Calculated properties

EV93 predicts that the (010) surface of RhY₂Si₂ (No. 12) (8.3 Å thick) has a density of states within about 0.2 eV of the Fermi level of 0.733 states/eV per atom.

HISS predicts that Mg4NiCu2 (R-3m) has a density of states within about 0.2 eV of the Fermi level of 0.337 states/eV per atom.

r2SCAN meta-GGA gives the (101̄0) surface of In₂AgSc₃ (No. 164) (12.8 Å thick) a density of states within about 0.2 eV of the Fermi level of 0.804 states/eV per atom.

DFT-LDA predicts that the (101̄0) surface of InCu₂Ba (No. 194) (7.8 Å thick) (remark: doubtful) has a density of states within about 0.2 eV of the Fermi level of 0.511 states/eV per atom.

N12 predicts that the (100) surface of Cu₂RuTa (No. 139) (3.6 Å thick) has a density of states within about 0.2 eV of the Fermi level of 0.669 states/eV per atom.

DFT-LDA gives the (112̄0) surface of Ni₂IrLa (No. 160) (8.4 Å thick) a density of states within about 0.2 eV of the Fermi level of 1.177 states/eV per atom.

MS1 predicts that the (100) surface of Al₂Pt₂Ba (No. 129) (6.6 Å thick) (remark: doubtful) has a density of states within about 0.2 eV of the Fermi level of 0.375 states/eV per atom.

r2SCAN meta-GGA gives the (110) surface of In₈Zn (No. 139) (14.0 Å thick) (remark: doubtful) a density of states within about 0.2 eV of the Fermi level of 0.358 states/eV per atom.

r2SCAN+SOC gives the (100) surface of Rh₂YB₂C (No. 139) (5.6 Å thick) a density of states within about 0.2 eV of the Fermi level of 0.354 states/eV per atom.

BEEF-vdW gives the (110) surface of Sc5As4Se (I4/m) (12.1 Å film) a density of states within about 0.2 eV of the Fermi level of 0.238 states/eV per atom.

HSE06 hybrid DFT predicts that the (100) surface of CuLa₃ (No. 62) (7.0 Å thick) has a density of states within about 0.2 eV of the Fermi level of 1.057 states/eV per atom.

DFT (PBEsol) predicts that the (100) surface of SrMgPd2Ga (I-4m2) (6.3 Å film) has a density of states within about 0.2 eV of the Fermi level of 0.494 states/eV per atom.

BEEF-vdW gives marcasite-type CoSe₂ a density of states within about 0.2 eV of the Fermi level of 0.855 states/eV per atom.

vdW-DF3-opt2 predicts that the (100) surface of Ni₂Y₃Si₂ (No. 71) (10.0 Å thick) has a density of states within about 0.2 eV of the Fermi level of 0.873 states/eV per atom.

DFT (PBEsol) predicts that the (101) surface of Ta3WMo2 (P4/mmm) (6.1 Å film) has a density of states within about 0.2 eV of the Fermi level of 0.862 states/eV per atom.

HSE06 hybrid DFT predicts that the (010) surface of AgMg₅Ba₆ (No. 65) (9.0 Å thick) (remark: doubtful) has a density of states within about 0.2 eV of the Fermi level of 0.991 states/eV per atom.

r2SCAN meta-GGA gives the (100) surface of AuCd-type PtNb (4.6 Å thick) a density of states within about 0.2 eV of the Fermi level of 1.321 states/eV per atom.

r2SCAN meta-GGA gives a (001) film of MgPd2As (about 8 Å thick (on the ordered crystal's own axes)) a density of states within about 0.2 eV of the Fermi level of 0.446 states/eV per atom.

WC gives the (100) surface of AlGa₃Ba (No. 107) (11.4 Å thick) (remark: doubtful) a density of states within about 0.2 eV of the Fermi level of 0.478 states/eV per atom.

MS-B86bl gives Sn3Si6C (Imm2) a density of states within about 0.2 eV of the Fermi level of 0.128 states/eV per atom.

DFT (PBEsol) predicts that the (101) surface of ordered Ti₂Ge₀.₅Si₀.₅ (No. 124) (9.6 Å thick) has a density of states within about 0.2 eV of the Fermi level of 0.868 states/eV per atom.

r2SCAN meta-GGA gives the (110) surface of Au3InSb2 (I4/mmm) (8.4 Å film) (remark: doubtful) a density of states within about 0.2 eV of the Fermi level of 0.417 states/eV per atom.

r2SCAN meta-GGA gives a (110) film of ScHfZn2 (about 9 Å thick, with Zr for the outermost Hf) a density of states within about 0.2 eV of the Fermi level of 0.820 states/eV per atom.

DFT (PBEsol) predicts that the (112̄0) surface of NiCo₂Hf₃Si₃ (No. 156) (3.9 Å thick) has a density of states within about 0.2 eV of the Fermi level of 0.728 states/eV per atom.